DFT results

| formula | system | theory | dTS(N–H) of the bond cleaved in the reaction [angstrom] | lower bound on the imaginary frequency of the transition state [cm⁻¹] |
|---|---|---|---|---|
| Cu(111) (clean surface) | reaction BuNH2 → C4H10N* + H* (by N-H scission; BuNH2 = butylamine), 0.88 nm² of surface per supercell | r2SCAN+rVV10 | 1.61 | 1243 |